Q: What does PET-OMat-S (machine-learned potential) give for a sheet of C (+3% biaxial strain in its plane)?
A: The total energy per atom referenced to zero strain is 56.27 meV per atom and the mean in-plane stress (σ_xx + σ_yy)/2 (negative in compression) is 10.60 N/m.